compound, case, functional, "min. d(Sn–Cu), adsorbate Sn to surface Cu [Å]", "min. d(Cl–Cu), adsorbate Cl to surface Cu [Å]"
SnCl4 adsorbed on bare Cu(111), "coverage 1.14 per nm², reacted: split into SnCl2 (on Cu) and 2 × Cl (on Cu), 2 Sn-Cl bonds opened", r²SCAN+rVV10, 2.71, 2.36